First-principles data

CoFeCaC2 in I-4m2, B replacing C, 25% B
functional: PBEsol
DOS near EF (about ±0.4 eV): 0.389 states/eV per atom